Calculated properties

2H-MoS2 in P63/mmc, Cl on S's site next to Nb on Mo's site
functional: HSE06
(0/−1) charge transition level above the VBM: 1.37 eV
(0/−1) charge transition level below the CBM: 0.07 eV

Cu2HgGeTe2Se2 in #5, F replacing Se
functional: r²SCAN+rVV10 with HSE06 band edges
(+1/−1) charge transition level above the VBM: 0.28 eV
(+1/−1) charge transition level below the CBM: 0.14 eV